perovskite SrHfO3 with 2 Y for Hf and 1 O vacancy in 8 formula units, lowest arrangement found, stress-free, space group Pm, pseudocubic axes a ≤ b ≤ c, single domain at 0 K and fixed strain by DFT (PBEsol) (remark: not checked against measurements) -> effective dielectric constant along the a axis over a ±1 MV/cm field range 35.5, polarization change ΔP along a under an applied field of 1 MV/cm 3.05 μC/cm², energy stored per unit volume at 1 MV/cm in the a direction 1.53 J/cm³
α-Al2O3 (R-3c), Sn(Al), charge +1, no free-carrier scattering, 1e20 defects/cm³ by PBEsol (partly with r2SCAN force constants) + T-matrix and Boltzmann transport (remark: the same calculation in r2SCAN missed its lab check on dopants that give free carriers; the defect's scattering is probably a little low) -> lattice thermal conductivity perpendicular to the c axis at 300 K 27.3 W/mK, lattice thermal conductivity along the c axis at 300 K 27.3 W/mK